Calculated properties

orthorhombic Pt$_{5}$Sc [Cmmm]
functional: r2SCAN
free-carrier plasma energy without interband screening: 4.78 eV
smallest principal value of unscreened ħω_p: 3.99 eV
plasmonic FOM (−Re ε/Im ε) at 633 nm: 0.08
solar-weighted absorptance of an optically thick sample: 35 %
visible light transmittance of a 10 nm film: 17 %
hyperbolic bandwidth: 0.00 eV

Eu2Sc2Ge2O [I4/mmm]
functional: r2SCAN
V$_{zz}$ at the O nucleus: 0.54 ×10²¹ V/m²
EFG asymmetry (O): 0.00
absolute value of the nuclear quadrupole coupling constant of oxygen: 0.337 MHz
highest-frequency O NQR line: 0.101 MHz

cubic Zn$_{2}$PtZr [F$\bar{4}$3m]
functional: r2SCAN
formation enthalpy: -0.7 eV/atom

trigonal Rh$_{3}$MgSc$_{2}$ [P$\bar{3}$m1]
functional: r2SCAN
scandium 3d density of states at the Fermi energy per eV per scandium atom: 0.29
rhodium 4d density of states at the Fermi energy per eV per rhodium atom: 0.18

rhombohedral Sc$_{2}$NiBiO$_{6}$ [R3]
functional: r²SCAN+U
ab-plane hole mass: 14 m0
effective hole mass along the crystallographic c axis: 14 m0

hexagonal Zn$_{3}$AuNi$_{2}$Zr$_{3}$ [P$\bar{6}$2m]
functional: r2SCAN
density of states at the Fermi level: 0.57 per eV per atom

monoclinic magnesium indium oxide (MgIn$_{2}$O$_{4}$) [Cm]
functional: r2SCAN
electron effective mass for density of states calculations: 0.25 m0
conduction-band effective DOS at 300 K: 3.2e+18 per cm³
energy separation to the next conduction band: 0.28 eV
hole effective mass: 5.5 m0
valence band DOS mass: 3.2 m0
effective density of states for holes at T = 300 K: 1.4e+20 per cm³

BiCrGeO5 [P-1]
functional: r²SCAN+U
modulus of rigidity: 64.1 GPa
elastic modulus (E): 162 GPa
Poisson ratio (ν): 0.27
mass per unit volume: 7.07 g/cm3
bulk modulus −V(∂P/∂V): 109 GPa
A^U: 1.1

tetragonal IrRh$_{6}$V [P4/mmm]
functional: r2SCAN
modulus of rigidity: 163 GPa
elastic modulus (E): 413 GPa
Poisson ratio (ν): 0.26
mass per unit volume: 13.1 g/cm3
bulk modulus −V(∂P/∂V): 292 GPa
A^U: 0.29

cubic Re$_{24}$Sc$_{5}$ [I$\bar{4}$3m]
functional: r2SCAN
average Bader volume of Sc: 9.6 Å³
average Bader volume of Re: 17.0 Å³

orthorhombic Sb$_{2}$SeS$_{2}$ [Pnma]
functional: r²SCAN+rVV10
V$_{zz}$ at the Se nucleus: -35.3 ×10²¹ V/m²
EFG asymmetry (Se): 0.29

triclinic C$_{12}$H$_{12}$N$_{10}$O$_{10}$S$_{2}$Zn [P$\bar{1}$]
functional: r²SCAN+rVV10
bulk modulus B: 18 GPa